{"formula": "W (110), bare", "case": "reaction Hhfac → C5HF6O2* + H* (by C-H scission; Hhfac = hexafluoroacetylacetone (enol)), A = 1.13 nm², P = 10 Pa", "xc": "transition-state theory on rev-vdW-DF2//r2SCAN+rVV10", "remark": "this method missed its lab check on sticking probabilities; assumes that the H is carried off; with estimated vibrations", "log10 of the net rate per site in s⁻¹ at 150 °C, ignoring competing reactions": 1.0, "log10 of the net rate per site in s⁻¹ at 250 °C, ignoring competing reactions": 3.4, "log10 of the net rate per site in s⁻¹ at 350 °C, ignoring competing reactions": 4.1, "log10 of the net rate per site in s⁻¹ at 450 °C, ignoring competing reactions": 4.1}
{"formula": "monoclinic HfO2(-111) hydroxylated to 2.3 OH/nm² at terminal sites and 2.3 OH/nm² at bridging sites", "case": "reaction O-H* + MoO2Cl2 → O-MoO2Cl* + HCl, A = 1.31 nm², P = 10 Pa", "xc": "transition-state theory on optB88-vdW//r2SCAN+rVV10", "remark": "r2SCAN+rVV10 missed its lab check on sticking probabilities; a lower path may exist; with estimated vibrations", "log10 of the net rate per site in s⁻¹ at 150 °C, ignoring competing reactions": 4.3, "log10 of the net rate per site in s⁻¹ at 250 °C, ignoring competing reactions": 4.2, "log10 of the net rate per site in s⁻¹ at 350 °C, ignoring competing reactions": 4.2, "log10 of the net rate per site in s⁻¹ at 450 °C, ignoring competing reactions": 4.1}
{"formula": "amorphous SiO2 with 4.1 OH per nm²", "case": "reaction O-H* + Mo(NMe2)4 → O-Mo(NMe2)3* + HNMe2 (Mo(NMe2)4 = tetrakis(dimethylamido)molybdenum), 1.45 nm² cell, gas at 10 Pa", "xc": "transition-state theory on HSE06-D3(BJ)//r2SCAN+rVV10", "remark": "r2SCAN+rVV10 missed its lab check on sticking probabilities; a structure isn't fully relaxed; an upper limit; no saddle was found; one patch of a glass that a learned potential made; the slab has a lower form", "log10 of the net rate per site in s⁻¹ at 150 °C, ignoring competing reactions": 4.2, "log10 of the net rate per site in s⁻¹ at 250 °C, ignoring competing reactions": 4.1, "log10 of the net rate per site in s⁻¹ at 350 °C, ignoring competing reactions": 4.1, "log10 of the net rate per site in s⁻¹ at 450 °C, ignoring competing reactions": 4.1}
{"formula": "amorphous Al2O3 with 7.2 OH/nm²", "case": "reaction O-H* + MoCl5 → O-MoCl4* + HCl at a full inhibitor layer of (dimethylamino)trimethylsilane (bound by SiMe3(NMe2) + H* → SiC3H9* + C2H7N; 2.7 per nm²), less one molecule per cell,, A = 1.11 nm², P = 10 Pa", "xc": "transition-state theory on optB88-vdW//r2SCAN+rVV10", "remark": "not checked against measurements; one patch of a glass that a learned potential made; the slab has a lower form; with estimated vibrations", "log10 of the net rate per site in s⁻¹ at 250 °C, ignoring competing reactions": 4.1, "log10 of the net rate per site in s⁻¹ at 400 °C, ignoring competing reactions": 4.1, "log10 of the net rate per site in s⁻¹ at 550 °C, ignoring competing reactions": 4.0}
{"formula": "amorphous Si3N4 with surface densities of 4.3 NH2 and 4.3 NH per nm²", "case": "reaction [C2H3O2]* + Ru(acac)3 → acac* + [C2H3O2]Ru(acac)2 (Ru(acac)3 = tris(acetylacetonato)ruthenium) at a full inhibitor layer of acetic acid (bound by AcOH + NH2* → C2H3O2* + NH3; 4.3 per nm²), A = 1.16 nm², P = 10 Pa", "xc": "transition-state theory on HSE06-D3(BJ)//r2SCAN+rVV10", "remark": "not checked against measurements; crowded by its periodic images; from a constrained structure, not a true saddle; its edge-sharing tetrahedra may be unusually reactive; one patch of a glass that a learned potential made; the final products' energy is unknown; the slab has a lower form; with estimated vibrations", "log10 of the net rate per site in s⁻¹ at 150 °C, ignoring competing reactions": -46.4, "log10 of the net rate per site in s⁻¹ at 250 °C, ignoring competing reactions": -38.2, "log10 of the net rate per site in s⁻¹ at 350 °C, ignoring competing reactions": -32.7}
{"formula": "Cu (111), bare", "case": "reaction Ru(EtCp)2 → C14H17Ru* + H* (by C-H scission; Ru(EtCp)2 = bis(ethylcyclopentadienyl)ruthenium) at a full inhibitor layer of 1,3-dimethylimidazol-2-ylidene (bound by IMe → C5H7N2* + ½ H2; 3.4 per nm²), less one molecule per cell,, A = 1.48 nm², P = 10 Pa", "xc": "transition-state theory on rev-vdW-DF2//r2SCAN+rVV10", "remark": "not checked against measurements; an unconfirmed saddle; assumes that the H is carried off; with estimated vibrations", "log10 of the net rate per site in s⁻¹ at 150 °C, ignoring competing reactions": -11.8, "log10 of the net rate per site in s⁻¹ at 250 °C, ignoring competing reactions": -9.7, "log10 of the net rate per site in s⁻¹ at 350 °C, ignoring competing reactions": -8.2}
{"formula": "Ru (0001), bare", "case": "reaction Hf(NMe2)4 → C8H23HfN4* + H* (by C-H scission; Hf(NMe2)4 = tetrakis(dimethylamido)hafnium) at a full inhibitor layer of acetic acid (bound by AcOH → C2H3O2* + ½ H2; 7.6 per nm²), less one molecule per cell,, A = 1.57 nm², P = 10 Pa", "xc": "transition-state theory on optB88-vdW//r2SCAN+rVV10", "remark": "not checked against measurements; a product has no bond to the surface, and might desorb; an unconfirmed saddle; assumes that the H is carried off; with estimated vibrations", "log10 of the net rate per site in s⁻¹ at 150 °C, ignoring competing reactions": -9.1, "log10 of the net rate per site in s⁻¹ at 250 °C, ignoring competing reactions": -8.6, "log10 of the net rate per site in s⁻¹ at 350 °C, ignoring competing reactions": -8.3}
{"formula": "bare TiN(100)", "case": "reaction [C4H4N]* + MoO2Cl2 → Cl* + [C4H4N]MoO2Cl* at a full inhibitor layer of pyrrole (bound by pyrrole → C4H4N* + ½ H2; 3.9 per nm²), 1.78 nm² cell, gas at 10 Pa", "xc": "transition-state theory on optB88-vdW//r2SCAN+rVV10", "remark": "not checked against measurements; its electronic state is in doubt; other bonds change too; the product can fall back, so it assumes a further step that takes 1 s; with estimated vibrations", "log10 of the net rate per site in s⁻¹ at 250 °C, ignoring competing reactions": -2.3, "log10 of the net rate per site in s⁻¹ at 400 °C, ignoring competing reactions": -2.6, "log10 of the net rate per site in s⁻¹ at 550 °C, ignoring competing reactions": -4.8}